{"compound": "amorphous In-Ga-O with In:Ga = 1:5", "system": "O atom (bonded to 3 Ga; 3.45 Å from the defect) at interstitial H (charge -1; as H on metal; nearest metals Ga at 1.6 Å, Ga at 2.6 Å, Ga at 3.1 Å, Ga at 3.2 Å and Ga at 3.3 Å)", "method": "r2SCAN", "remark": "such values missed their lab check; a learned potential made the glass; usually not the lowest form at this charge", "electric quadrupole coupling constant C_Q of the O-17 nucleus [MHz]": 5.36, "electric-field-gradient (EFG) asymmetry η": 0.26}
{"compound": "InGaZnO4 in the amorphous state", "system": "O atom (bonded to 3 In and 1 Ga; 3.16 Å from the defect) at interstitial H (charge -1; as a hydroxyl; nearest metals Ga at 2.4 Å, Zn at 2.7 Å, In at 2.7 Å, Ga at 2.9 Å and Ga at 3.0 Å)", "method": "r2SCAN", "remark": "such values missed their lab check; a learned potential made the glass; metals trap two of the electrons, and in HSE06 such forms are almost never as stable as charge +1; includes a lasting rearrangement of the glass", "electric quadrupole coupling constant C_Q of the O-17 nucleus [MHz]": 1.71, "electric-field-gradient (EFG) asymmetry η": 0.66}